Simulation summary

When Co4Ni3 (No. 139) is calculated with MEAM (force field), the lowest optical-branch frequency at the BZ center (negative for an imaginary mode) is 128.1 1/cm.
We ran BEEF-vdW on NiAu5As (No. 123) and found that its N(E) within ~0.4 eV of EF is 0.782 states/eV per atom.
We ran PET-MAD-S 1.6 (machine-learned potential) on PbSr5S6 (No. 162) and found that its lowest optical-branch frequency at the BZ center (negative for an imaginary mode) is 44.78 1/cm.
We ran DFT-PBEsol on PdFeHf2P2 (No. 115) and found that its ΔEf is -0.86 eV per atom.
When Co6BSnPb (P4/nmm) is calculated with AM05 (remark: doubtful: it includes the strain energy of another functional's geometry), the ΔEf is 0.01 eV per atom.
When BiSc2Y2Se3 (No. 65) is calculated with DFT-r2SCAN, the N(E) within ~0.2 eV of EF is 0.478 states/eV per atom.
When barium tetragermanate (BaGe4O9) (No. 150) (-1.6% biaxial strain parallel to (11-20)) is calculated with HSE03, the calculated Eg^dir is 4.990 eV.
We ran DFT-r2SCAN on sodium monoxide (Na2O) (No. 136) and found that its calculated band gap is 1.56 eV.